Calculated properties

rev-vdW-DF2 gives BH2OC(CF3)(CHC(CF3)(O)) adsorbed on the Ir (111) facet (remark: this method missed its lab check; a bond is so stretched that an adsorbate may be little more than its pieces; some starts fell apart, so it may be short-lived) a chemisorption or physisorption energy (negative if bound) of -1.99 eV and a formation energy with gas-phase BH3, H2O, CH4, HF and H2 molecules as reference of 6.19 eV. r²SCAN+rVV10 gives W(NtBu)2(NMe2)2 adsorbed on Si(100)-(2×1), with one OH and one H on each dimer, and every OH on the same side of the row (coverage 0.42 per nm², intact) (remark: not checked against measurements) an E_slab+ads − E_slab − E_ads,free of -0.94 eV. rev-vdW-DF2//r²SCAN+rVV10 predicts that MeNCH2 adsorbed on hydroxylated α-Al2O3(0001), with 15.3 bridging OH per nm² (coverage 0.73 per nm², intact) (remark: not checked against measurements) has an E_slab+ads − E_slab − E_ads,free of -0.50 eV. RPBE-D3//r²SCAN+rVV10 gives BCl3 adsorbed on dried amorphous SiO2, with strained, exposed Si and 1.4 free OH per nm² (coverage 0.69 per nm², intact) (remark: the same calculation in r2SCAN+rVV10 missed its lab check; one small patch, and a learned potential made the glass; the surface is metastable, as it has a lower form; at best metastable, as a reacted form is lower in r2SCAN+rVV10) an E_slab+ads − E_slab − E_ads,free of -0.28 eV. ωB97M-V//r²SCAN+rVV10 gives butanal adsorbed on hydroxylated monoclinic HfO2(-111), with 2.3 terminal OH and 2.3 bridging OH per nm² (coverage 0.76 per nm², intact) (remark: not checked against measurements; a bond of the surface opens) an E_slab+ads − E_slab − E_ads,free of -1.57 eV. optB88-vdW//rev-vdW-DF2 gives RuO2 adsorbed on the Al-terminated RuAl(100) surface (remark: the same calculation in rev-vdW-DF2 missed its lab check) a chemisorption or physisorption energy (negative if bound) of -6.43 eV and a formation energy, ΔE_form, using solid Ru, H2O gas and H2 gas as references of -0.67 eV. rev-vdW-DF2 predicts that Si2H6(ads) on Mo(111) (remark: this method missed its lab check; some starts fell apart, so it may be short-lived) has a chemisorption or physisorption energy (negative if bound) of -2.02 eV and a formation energy (reference species: SiH4(g), H2(g)) of -1.91 eV. ωB97M-V//r²SCAN+rVV10 predicts that AlCl3 adsorbed on β-Si3N4(0001) with 6.0 Si-H and 6.0 NH per nm² (coverage 0.67 per nm², intact) (remark: not checked against measurements; counts from the monomer, though the vapour can be largely dimers) has an E_slab+ads − E_slab − E_ads,free of -1.66 eV. vdW-DF2 gives HfCp2Cl2 adsorbed on Ru(0001), with a quarter layer of O in hcp hollows (2×2) (coverage 0.99 per nm², intact) (remark: not checked against measurements) an E_slab+ads − E_slab − E_ads,free of -1.36 eV. rev-vdW-DF2//r²SCAN+rVV10 gives AlCl3 on an AlN(10-10) slab terminated by one NH2 per top Al atom and one H per top N atom (coverage 1.08 per nm², intact) (remark: not checked against measurements; counts from the monomer, though the vapour can be largely dimers) an E_slab+ads − E_slab − E_ads,free of -2.17 eV. ωB97M-V//r²SCAN+rVV10 gives SiCl4 adsorption on clean P4_2/mnm TiO2(110) (coverage 0.87 per nm², intact) (remark: not checked against measurements; depends on the slab's thickness; at best metastable, as a reacted form is lower in r2SCAN+rVV10) an E_slab+ads − E_slab − E_ads,free of -0.79 eV. RPBE-D3//r²SCAN+rVV10 gives HBr adsorbate on dimerized Si0.5Ge0.5(100), 2×1 reconstruction, every dimer atom carrying exactly one H (coverage 0.82 per nm², intact) (remark: not checked against measurements; one random arrangement of the alloy) an E_slab+ads − E_slab − E_ads,free of -0.21 eV. r²SCAN+rVV10//rev-vdW-DF2 predicts that TiI3 adsorbate on Al-terminated γ-TiAl (110) (remark: the same calculation in rev-vdW-DF2 missed its lab check; the slab's lower magnetic state isn't used) has a chemisorption or physisorption energy (negative if bound) of -3.00 eV and a formation energy, ΔE_form, using solid Ti, HI gas and H2 gas as references of -5.82 eV. r²SCAN+rVV10 gives SiCl4 on the fluorinated (001) surface of monoclinic ZrO2 carrying 7.5 bridging F atoms per nm² (coverage 0.93 per nm², intact) (remark: not checked against measurements; at best metastable, as a reacted form is lower in r2SCAN+rVV10) an E_slab+ads − E_slab − E_ads,free of -0.55 eV. optB88-vdW//rev-vdW-DF2 predicts that Al(CH3)3(ads) on (Al,Ni)-terminated NiAl(110) with CO(ads) already present at 4.3 nm⁻² (0.94 nm² cell) (remark: the same calculation in rev-vdW-DF2 missed its lab check on clean surfaces) has a chemisorption or physisorption energy (negative if bound) of -1.00 eV and a change in adsorption energy relative to the clean surface (positive = weaker binding) of -0.07 eV.